DFT results

ZnGeF6 in P-31c, no. 163 was studied in r²SCAN, where its formation energy per atom equals -2.64 eV/atom.
intermetallic Li8HgGa2 in R-3m, no. 166 was studied in r²SCAN, where its formation energy per atom equals -0.27 eV/atom.
Within r²SCAN, magnesium iridium silicide (Mg2Ir2Si) in C2/c, no. 15 is found to have a formation energy per atom of -0.63 eV/atom.
Within r²SCAN, ScMnAu4 in P4/mmm is found to have a formation energy per atom of -0.57 eV/atom.
Within r2SCAN+U, K2MoO2(PO4) in Fmm2, no. 42 is found to have a formation energy per atom of -2.33 eV/atom.
Within r²SCAN, Pb2Sb2O7 in Fd-3m is found to have a formation energy per atom of -1.42 eV/atom.
Within r²SCAN, intermetallic Zn3Ga4Al2 in P3m1, no. 156 is found to have a formation energy per atom of 0.13 eV/atom.
intermetallic BaAlSn3 in I4mm, no. 107 was studied in r²SCAN, where its formation energy per atom equals -0.36 eV/atom.
Within r2SCAN+rVV10, FrI2F in P4/mmm, no. 123 is found to have a formation energy per atom of -1.44 eV/atom.
Sr3ScBi3 in C2/m was studied in r2SCAN+rVV10, where its formation energy per atom equals -0.98 eV/atom.
intermetallic Ca3Mg7Zn4 in C2/m, no. 12 was studied in r²SCAN, where its formation energy per atom equals -0.15 eV/atom.
Within r2SCAN+rVV10, cesium titanium bromide (Cs2TiBr6) in Fm-3m, no. 225 is found to have a formation energy per atom of -1.77 eV/atom. In experiments on Cs2TiBr6 (Fm-3m), the formation enthalpy is -1553 kJ/mol, or -1.788 eV/atom.
K2Sc2PuS6 in C2/m was studied in r2SCAN+rVV10, where its formation energy per atom equals -1.98 eV/atom.
Within r2SCAN+U, radium manganese americium oxide (Ra4Mn3AmO12) in R-3m, no. 166 is found to have a formation energy per atom of -2.65 eV/atom.
Within r2SCAN+rVV10, WMoTe2Se2 in P3m1, no. 156 is found to have a formation energy per atom of -0.41 eV/atom.
magnesium aluminum phosphide (Mg16Al12P) in R3m, no. 160 was studied in r²SCAN, where its formation energy per atom equals 0.00 eV/atom.
intermetallic MgPt6Al8 in R-3, no. 148 was studied in r²SCAN, where its formation energy per atom equals -1.05 eV/atom.
BeB2H6 in Ibam, no. 72 was studied in r2SCAN+rVV10, where its formation energy per atom equals -0.10 eV/atom.
Within r2SCAN+U+rVV10, HgV2Cl4 in C2/m is found to have a formation energy per atom of -1.31 eV/atom.
thallium manganese vanadium chloride (TlMnVCl6) in C2, no. 5 was studied in r2SCAN+U+rVV10, where its formation energy per atom equals -1.46 eV/atom.
C12H16MoO7P in P-1, no. 2 was studied in r2SCAN+rVV10, where its formation energy per atom equals -0.44 eV/atom.
Within r²SCAN, sodium cerium chromium sulfide (Na2Ce2CrS6) in C2/m, no. 12 is found to have a formation energy per atom of -1.70 eV/atom.
Within r2SCAN+U, bismuth manganese oxide (BiMnO4) in Cmcm, no. 63 is found to have a formation energy per atom of -1.36 eV/atom.
Within r2SCAN+rVV10, indium gallium telluride (InGa2Te4) in I-42m, no. 121 is found to have a formation energy per atom of -0.30 eV/atom.